Simulation summary

According to r²SCAN+rVV10, VMn2Se6 in C2/m (at 600 K) (remark: metallic, and in good metals electrons carry most of the heat; the lattice part leaves out scattering by electrons, so may be too high) has a κ_lat of 2.5 W/m-K, a κL (isotopically pure) of 2.5 W/m-K, a lattice thermal conductivity at a crystallite size of 100 nm of 2.0 W/m-K, a phonon thermal diffusivity of 1.3 mm²/s, a heat capacity at constant volume (Cv) of 1.91 MJ/(m³ K) and a heat-capacity-weighted relative anharmonic linewidth (% of phonon frequency) of 4.5. At the r²SCAN+rVV10 level, Al2Ba3P4 in Pnma (at 600 K) shows a phononic part of the thermal conductivity for heat flow along the crystallographic a axis of 0.85 W/m-K, a lattice thermal conductivity along [010] of 1.2 W/m-K and a κph ∥ c of 0.96 W/m-K. At the r²SCAN+U level, FeYO4 in I41/amd (at 300 K) shows a κ_lat of 8.0 W/m-K, a κL (isotopically pure) of 8.0 W/m-K, a lattice thermal conductivity at a crystallite size of 100 nm of 5.9 W/m-K, a phonon thermal diffusivity of 3.3 mm²/s, a heat capacity at constant volume (Cv) of 2.43 MJ/(m³ K) and a heat-capacity-weighted relative anharmonic linewidth (% of phonon frequency) of 2.0. According to r²SCAN, Lu(SeO3)Cl in Pnma (at 300 K) has a κ_lat of 2.4 W/m-K, a κL (isotopically pure) of 2.5 W/m-K, a lattice thermal conductivity at a crystallite size of 100 nm of 1.9 W/m-K, a phonon thermal diffusivity of 1.3 mm²/s, a heat capacity at constant volume (Cv) of 1.88 MJ/(m³ K) and a heat-capacity-weighted relative anharmonic linewidth (% of phonon frequency) of 2.5. According to r²SCAN, monazite-type LaAsO4 in P21/c (at 300 K) has a phononic part of the thermal conductivity for heat flow along the crystallographic a axis of 3.0 W/m-K, a lattice thermal conductivity along [010] of 2.5 W/m-K and a κph ∥ c of 2.8 W/m-K. According to r²SCAN+rVV10, SiTeS in P21/c (at 600 K) has a κ_lat of 0.92 W/m-K, a κL (isotopically pure) of 0.92 W/m-K, a lattice thermal conductivity at a crystallite size of 100 nm of 0.79 W/m-K, a phonon thermal diffusivity of 0.67 mm²/s, a heat capacity at constant volume (Cv) of 1.37 MJ/(m³ K) and a heat-capacity-weighted relative anharmonic linewidth (% of phonon frequency) of 3.5. At the r²SCAN level, HfS2 in P21/m (at 600 K) shows a phononic part of the thermal conductivity for heat flow along the crystallographic a axis of 2.8 W/m-K, a lattice thermal conductivity along [010] of 4.7 W/m-K and a κph ∥ c of 5.1 W/m-K. According to r²SCAN+U, TiMnO3 in R3c (at 600 K) has a κ_lat of 3.9 W/m-K, a κL (isotopically pure) of 3.9 W/m-K, a lattice thermal conductivity at a crystallite size of 100 nm of 3.2 W/m-K, a phonon thermal diffusivity of 1.1 mm²/s, a heat capacity at constant volume (Cv) of 3.59 MJ/(m³ K) and a heat-capacity-weighted relative anharmonic linewidth (% of phonon frequency) of 5.2.